Computed values

RPBE//rev-vdW-DF2 gives CHCHCCHCHO(a) → CCHCCHCHO(a) + H(a) on the Ru(0001) facet (remark: not checked against measurements) a ΔE_r (each adsorbed species calculated separately) of -0.21 eV.